Computed values

| compound | system | method | remark | Ti 2p core-level shift relative to the perfect crystal [eV] | initial-state component of the titanium 2p XPS chemical shift, referenced to the defect-free host [eV] | screening contribution to the Ti 2p binding-energy shift with respect to the pristine crystal [eV] |
|---|---|---|---|---|---|---|
| rutile (TiO2) | Sc(Ti) defect, charge -1, atom: Ti with 6 O at 1.90 to 2.00 Å, 3.0 Å from the defect | r²SCAN ΔSCF | such values missed their lab check, which had only other elements | -0.15 | -0.19 | 0.04 |